At the PBEsol on r2SCAN+rVV10 geometries level, a free-standing (001) film of 6 cation layers cut from monoclinic (P21/c) Hf0.5Zr0.5O2 (Hf and Zr in alternate planes, 2×1 cell, bare, doped with 2 Ga for Hf and 1 O vacancy per 53 Å² cell, dopants in the second cation layer at the face with the lower vacuum level before doping) (remark: not checked against measurements; includes a lasting rearrangement of the host) shows a dopant solution energy per Ga atom, β-Ga₂O₃ consumed and monoclinic HfO₂ released of 0.514 eV per Ga and a vacuum-level shift on doping at the face where the level was initially higher minus that at the face where it was initially lower of -0.49 eV.

At the one-shot HSE06 on r2SCAN+rVV10 orbitals and geometries level, an unsupported 6-cation-layer (001) slab cleaved from ferroelectric o-ZrO₂ (Pca21) (c-axis polarization, 1×2 cell (53 Å²) containing 1 O vacancy and 2 Ga in place of Zr, the dopants in the outermost cation plane on the P− side, with 2 OH⁻ adsorbed on P+ and 2 H⁺ on P−) (remark: not checked against measurements) shows a dopant solution energy per Ga atom, β-Ga₂O₃ consumed and monoclinic ZrO₂ released of -0.008 eV per Ga.

At the r2SCAN+rVV10 level, free-standing wz-AlN(101̄0) (bulk space group P6_3mc, thickness of 6 cation layers) (unpassivated slab, 3×2 in-plane supercell, 1 Ga in place of Al per 92 Å², dopants in the outermost cation plane) (remark: not checked against measurements) shows a solution energy (taking up wurtzite GaN and giving off wurtzite AlN) of -0.295 eV per Ga and a change in E_vac(dopant side) − E_vac(far side) due to doping of 0.04 eV.